First-principles data

We ran r2SCAN+rVV10 on Ir₂Si(010) [Pnma] grown on Sr₂GeSe₄(100) [Ama2] and found that its closest atomic contact across the interface is 2.49 angstrom and its interface dipole potential step ΔV is 1.56 eV.
We ran r2SCAN+rVV10 on P63/mmc Nb2GaC(0001) on Pnma LaRhO3(110) and found that its closest atomic contact across the interface is 2.10 angstrom and its interface dipole potential step ΔV is 0.622 eV.
When Nb₃Te(110) [Pm3̄n] grown on SrAl₄O₇(001) [C2/c] is calculated with r2SCAN+rVV10, the closest atomic contact across the interface is 2.04 angstrom and the interface dipole potential step ΔV is 0.0578 eV.
When Pt(110) [Fm3̄m] grown on PbTiO₃(110) [Pm3̄m], coincidence cell 4 is calculated with r2SCAN+rVV10, the closest atomic contact across the interface is 2.04 angstrom and the interface dipole potential step ΔV is 1.89 eV.
When FeNi₃(100) [Pm3̄m] grown on BaHI(001) [P4/nmm] is calculated with r2SCAN+rVV10, the closest atomic contact across the interface is 2.74 angstrom and the interface dipole potential step ΔV is 1.06 eV.
We ran r2SCAN+rVV10 on Mn₂Au(001) [I4/mmm] grown on NaCl(110) [Fm3̄m] and found that its closest atomic contact across the interface is 2.66 angstrom and its interface dipole potential step ΔV is 0.882 eV.
When Ti₅Si₄(001) [P4₁2₁2] grown on RuSb₂(101) [Pnnm] is calculated with r2SCAN+rVV10, the closest atomic contact across the interface is 2.37 angstrom and the interface dipole potential step ΔV is -1.26 eV.
We ran r2SCAN+rVV10 on C(0001) [P6₃/mmc] grown on ZrO₂(111) [Fm3̄m] and found that its closest atomic contact across the interface is 3.07 angstrom and its interface dipole potential step ΔV is -0.254 eV.